Simulation summary

## F-43m 3C-SiC with 1.56% Pb occupancy of the C site (7.6×10²⁰ cm⁻³), periodic array of neutral dopants, at the undoped r2SCAN lattice, no spin-orbit coupling
HSE06 on r2SCAN geometries results
remark: not checked against measurements
computed mean energy of the lowest impurity band in the gap (above the valence band edge): 0.81 eV
computed bottom of the lowest impurity band in the gap (above the valence band edge): 0.72 eV
computed top of the lowest impurity band in the gap (above the valence band edge): 1.42 eV
filling of the lowest impurity band in the gap: 100 %
share on Pb of the lowest impurity band in the gap: 34 %
share on Pb's neighbors of the lowest impurity band in the gap: 24 %